Simulation summary

| Compound | System | Method | Remark | Base-10 logarithm of the per-site net rate in s⁻¹ at 150 °C, assuming no competing reactions | Base-10 logarithm of the per-site net rate in s⁻¹ at 250 °C, assuming no competing reactions | Base-10 logarithm of the per-site net rate in s⁻¹ at 350 °C, assuming no competing reactions |
|---|---|---|---|---|---|---|
| (001)-oriented monoclinic HfO2 with an aminated surface of 3.8 NH2 bridges and 3.8 OH bridges per nm² | reaction O-H* + HfCl4 → O-HfCl3* + HCl at a full inhibitor layer of butanethiol (bound by BuSH + NH2* → C4H9S* + NH3; 3.8 per nm²), surface cell area 1.06 nm², p = 10 Pa | transition-state theory on ωB97M-V//r2SCAN+rVV10 | not checked against measurements; from a constrained structure, not a true saddle; other bonds change too; the slab has a lower form; the top is only an upper limit; the top may be a constrained point on the way into the layer; with estimated vibrations | -1.3 | -1.2 | -1.1 |